Calculated properties

r2SCAN+rVV10 run on monoclinic Bi2AsS2 (C2/m, no. 12) finished: aa component of the lattice thermal conductivity tensor at 300 K (BTE with r2SCAN force constants) = 1.19 W/mK, κ_ph(300 K) parallel to b from the Peierls–Boltzmann equation at the r²SCAN level = 3.48 W/mK, c-axis phonon thermal conductivity κ_ph at T = 300 K (Boltzmann transport equation, r²SCAN meta-GGA) = 1.30 W/mK, Λ_50 at 300 K (phonon BTE, r2SCAN) = 24.3 nm, mean κ_lat at 300 K with no phonon–isotope scattering (r2SCAN phonon BTE) = 2.01 W/mK, four-phonon (4ph) share of scattering among the phonons responsible for heat transport at 300 K from the Peierls–Boltzmann equation in r2SCAN = 12.0 %
r2SCAN meta-GGA run on monoclinic Cd2Te3O8 (C2/c, no. 15) finished: bulk modulus K = 35 GPa
r2SCAN meta-GGA run on K3Bi2V3O12 (C2/c) finished: electronic contribution to the dielectric constant from r2SCAN = 3.86
r2SCAN+U run on monoclinic SrVF5 (P2_1/c, no. 14) (remark: the magnetic order is undecided) finished: maximum magnetic moment on an individual atom = 1.51 μB, μ_0M = 0.00 T, energy gain of the FM state over the most stable alternative spin configuration = -1 meV per magnetic atom